Computed values

a mean-field microkinetic model on r2SCAN+rVV10//rev-vdW-DF2 (worse than guessing on published processes) run on thermal atomic layer deposition of Rh on Rh(111) using [RhCl(PF3)2]2, CH3CH2I and H2, pulsed in that order, doses: 10 Pa for 2 s then 100 Pa for 10 s then 100 Pa for 10 s, with 5 s purges (remark: this model missed its lab check; the slab's lower magnetic state isn't used; self-limited growth) finished: net Rh loading per cycle at T = 200 °C = 3.6 atoms/nm², net Rh loading per cycle at T = 300 °C = 4.7 atoms/nm², net Rh loading per cycle at T = 400 °C = 7.6 atoms/nm²